Computed values

Q: What does r²SCAN give for Tb4Pt3Zn in Pm, no. 6?
A: The mean atomic volume is 22 Å3/atom.

Task: estimate the r²SCAN result for Y3BiRu4O14 in R-3m, no. 166.
Answer: maximum local magnetic moment 1.18 μ_B, saturation magnetic polarisation J_s 0.00 T and lowest energy among non-FM spin configurations, referenced to FM -85 meV per magnetic atom

Task: estimate the r2SCAN+rVV10 result for Sc2SiTe in I41/amd, no. 141.
Answer: area-weighted mean surface energy from the Wulff construction 0.786 J/m², fraction of the Wulff shape covered by the predominant {hkl} family 45 %, flatness of the equilibrium crystal habit 1, elongation of the equilibrium crystal habit 1.16, sphericity Ψ of the equilibrium particle shape 0.87 and formation energy ΔE_f for a 5 nm crystallite -0.876 eV atom⁻¹

Task: estimate the r2SCAN+rVV10 result for Ga2TeS2 in I41md.
Answer: ρ_calc 4.34 g/cc, signed distance to the hull of all other phases (positive above) -18 meV atom⁻¹ and energy of cohesion 3.63 eV atom⁻¹

Task: estimate the r²SCAN result for the (110) surface of Ni5Si2 in Cccm (no spin).
Answer: work function φ 4.8 eV

Task: estimate the RPBE result for the (110) facet of ordered In0.875Al0.125Sb in F-43m, no. 216 (remark: relaxed again to a volume 9% larger than its try's).
Answer: E_ad of C using RPBE 4.22 eV

Q: What does the study of adsorption in HSE06+D4 (starting from r2SCAN's structures) give for the (10-10) facet of Ta3GaC2 in P63/mmc, no. 194?
A: The ΔE_H* (HSE06+D4) is -0.26 eV, the ΔE_N* (HSE06+D4) is -1.39 eV and the HSE06-D4 adsorption energy of H relative to that of N is 1.13 eV.

Task: estimate the r2SCAN+rVV10 result for Co2Ir in Cmcm.
Answer: net magnetization 1.5 μB per atom

Task: estimate the r2SCAN+rVV10 result for the (110) facet of Nb in Im-3m, no. 229.
Answer: γ_surf 2.5 J/m²
Measurements on Nb (Im-3m) find a mean surface energy of 2.1 J/m² (high temperature, near melting point).

Task: estimate the r²SCAN result for Zr5Al in Cmmm, no. 65.
Answer: shear modulus μ 37 GPa and Young's modulus 99 GPa

Q: What does r2SCAN+rVV10 give for Th4OsSe3 in P2/c, no. 13?
A: The mean atomic volume is 27 Å3/atom.

Q: What does RPBE give for the (100) surface of CaMg8Pd4 in I4/mmm?
A: The E_ad of H using RPBE is -0.40 eV.

Q: What does HSE give for RaHfO3 in Pm-3m, no. 221?
A: The calculated energy gap is 5.2 eV.

Task: estimate the r2SCAN+U+rVV10 result for the (001) facet of InMoO3 in P21/m, no. 11.
Answer: γ_surf 0.5 J/m²

Q: What does RPA, on RPBE's structures give for the (110) facet of Pd4Au3Sn in I4/mmm, no. 139?
A: The OH adsorption energy E_ads calculated within the random-phase approximation (RPA) is 0.46 eV.

Task: estimate the r²SCAN result for Gd3Ni6Ga2 in Im-3m, no. 229.
Answer: mean atomic volume 16 Å3/atom